DFT results

rev-vdW-DF2 run on NHNH/Ir(111) (remark: this method missed its lab check on binding energies) finished: harmonic free energy of adsorption at 10 Pa (200 °C) = -0.84 eV, harmonic free energy of adsorption at 10 Pa (300 °C) = -0.58 eV, harmonic free energy of adsorption at 10 Pa (400 °C) = -0.32 eV